compound & symmetry & case & method & EA [eV] \\
\hline
CsRbTlBi & - & (010)-oriented slab, thickness t ≈ 9 Å (ordered-cell indices), Na substitution at the outermost Rb sites & HISS+SOC & 1.97 \\
CdO (cadmium monoxide) & P6$_{3}$/mmc, no. 194 & (0001) face, 9.5 Å thick layer & r2SCAN+rVV10 & 4.79 \\
Li$_{2}$PdBr$_{6}$ & P$\bar{3}$1m, no. 162 & ultrathin sheet, 4-layer stack & r2SCAN+D3(BJ) & 5.98 \\
Hg3Se2Te & Cc & (010) surface, 20.0 Å film & DFT-HSE06 & 4.95 \\
Cd3Se2Te & Cc & (010) surface, 11.4 Å film & DFT-PBEsol & 4.39 \\
ordered In$_{0.5}$Al$_{0.5}$S & Ima2, no. 46 & (010) face, 18.0 Å thick layer & HISS & 3.47 \\
CdSbI & P2$_{1}$/m, no. 11 & ultrathin sheet, 2-layer stack & HSE06+D3(BJ) & 4.73 \\
α-TeVO4 & P21/c & (001) surface, 12.1 Å film & optPBE-vdW & 4.47 \\
YLuO$_{3}$ & R$\bar{3}$, no. 148 & (10$\bar{1}$1) face, 9.3 Å thick layer & DFT-r2SCAN & 1.52 \\
AuCoO$_{2}$ & R$\bar{3}$m, no. 166 & (11$\bar{2}$0) face, 7.2 Å thick layer & DFT-HSE06 & 4.20 \\
ordered Sr$_{0.75}$Ca$_{0.25}$S & P4/mmm, no. 123 & (110) face, 14.7 Å thick layer & vdW-DF2 & 2.45 \\
SrCuTaS$_{4}$ & P2$_{1}$/m, no. 11 & (010) face, 8.3 Å thick layer & DFT-r2SCAN & 3.64 \\